Calculated properties

Compound; Space group; Case; Method; Remark; Result
Nb3As; Pm-3n; -; GGA-PBEsol; doubtful; DOS near E_F (about ±0.2 eV) 0.454 states/eV per atom
CaF2-type nickel disilicide; -; at 3 GPa; PET-MAD-S 1.6 (machine-learned potential); -; lowest zone-center optical phonon frequency (negative if imaginary) 335.4 1/cm